First-principles data

the study of a defect in HSE06 (with r2SCAN's lattice and size correction) gives a La atom occupying a Ca lattice site in Ca3MgO4 [Cmmm] a defect acceptor charge transition level (CTL) relative to E_V from the HSE06 hybrid functional of 5.12 eV, a depth of the deepest CTL from the closest band edge (HSE06 hybrid functional) of 0.54 eV and a HSE06 dopant donor ionization energy E_C − E_D of 0.54 eV. r2SCAN+rVV10 predicts that ordered In2Se0.5S2.5 [Pmmn] has an electron effective mass for density of states calculations of 0.14 mₑ, a m*_DOS,h of 2.04 mₑ, a minimum energy separation to the next conduction band for states near the CBM of 1.26 eV, a smallest principal value of the conduction-band effective mass tensor of 0.14 mₑ, an electron effective mass in the heaviest direction of 0.16 mₑ and a magnitude of the exchange splitting of the conduction band edge of 0.00 eV. r2SCAN gives the Zr2MoIn (110) surface [P4/mmm] a non-dissociative NH3 adsorption energy with the r2SCAN functional of -1.09 eV. the study of a defect (r2SCAN, along one configuration coordinate) gives a C atom occupying a N lattice site in aluminium nitride a total Huang-Rhys (HR) factor of the defect centre of 7.7 and an acceptor emission bandwidth at RT of 0.565 eV. r2SCAN gives La2NiIr2 [Immm] an average volume per atom of 21.0 Å3/atom. r2SCAN gives ordered Sc0.25In0.75N [Cm] an average volume per atom of 15.3 Å3/atom. r2SCAN+rVV10 gives AgCuCdSnSe4 [I-4] a shear elastic modulus of 16 GPa and an elastic modulus (E) of 44 GPa. r2SCAN predicts that Ce3Rh2Ge7 [C2/m] has an average volume per atom of 20.2 Å3/atom. HSE06, as a correction to r2SCAN+rVV10 gives the (0001) surface of LaGaTe2 [R-3m] a HSE06 ionization potential of the most stable surface of 4.08 eV and a depth of the HSE06 conduction band minimum below the vacuum level of 3.29 eV. r2SCAN+rVV10 predicts that ScSiTe3 [P21/m] has an average volume per atom of 28.9 Å3/atom. r2SCAN predicts that the ruthenium diselenide (101) surface [Pnnm] has an ionization energy of 4.87 eV. r2SCAN predicts that Ba3Al2N4 [Pnna] has a shear elastic modulus of 35 GPa and an elastic modulus (E) of 92 GPa.